First-principles data

We ran r²SCAN+rVV10 on an O atom (in C5MoO5; bonded to C; one of 2 alike) of reacted Mo(CO)6 (split into C5MoO5 (on Ni) and CO (on Ni)) on bare Ni(111) (coverage 1.20 per nm²) (remark: other products may be lower) and found that its bonded O–C distance is 1.14 Å and its vertical offset Δz from the highest non-H atom of the pre-adsorption surface is 4.9 Å.

We ran rev-vdW-DF2 on the reaction Si2H6* → 2 SiH3* on Si-terminated TaSi2(10-12) precovered with 15.7 F per nm² (1.53 nm² cell) (remark: this method missed its lab check on clean surfaces' barriers; the surface itself rearranges; the layer rearranges into a lower form than its reference; it may split as it lands; the layer has a lower arrangement that the search missed; the barrier may be too high, as the path starts above the reactants' lowest state; counts from the reactant's rearranged layer; the top may be too high, as its layer is in a higher form than the reactant's; the search may have missed a lower arrangement of the layer; may include a further rebuilding of the surface; a lower path, on which other bonds change too, may exist) and found that its E_a from the adsorbed reactant is 1.70 eV.

We ran PBEsol on rescaled r²SCAN geometries on a freestanding 0.47 nm (110) film of hafnium disilicide (Cmcm, #63) (8-layer slab, Si-terminated on both sides, outermost Si–Si interlayer spacing 0.38 Å before relaxation) and found that its g(E_F), electronic density of states per atom at the Fermi level is 0.524 states/(eV atom).

We ran HISS on a Si dangling bond (backed by two Si and one O) near the interface of SiO2 on Si(001) (model 3) (0.7 Å into the Si from interface 2, total charge 0, reaction: Si• + H2O → Si-OH + H) (remark: one path at one site in one model; the bonds that change differ from those named; the released atom ends up bonded, not free; only one step of a longer route, starting from an intermediate; not checked against measurements) and found that its back-reaction barrier, E_b,rev is 1.03 eV.